Computed values

| formula | case | theory | remark | ⁷¹Ga quadrupolar coupling constant C_Q [MHz] |
|---|---|---|---|---|
| amorphous form of InGaZnO4 | Ga atom (bonded to 4 O; to 5 O without the defect; 2.50 Å from the defect) at interstitial H (charge +1; as a hydroxyl; nearest metals Ga at 2.5 Å, Ga at 2.5 Å, In at 2.8 Å, In at 2.8 Å and Ga at 3.2 Å) | HSE06 on r²SCAN geometries | such values missed their lab check; a learned potential made the glass; includes a lasting rearrangement of the glass | -15.5 |